Calculated properties

compound; symmetry; system; theory; remark; highest phonon wavenumber at q = 0 (without LO–TO splitting) [cm⁻¹]
Co2Sn2Ge; P-3m1, no. 164; in the Co2Al2Ge lattice; r2SCAN; without LO-TO splitting; 348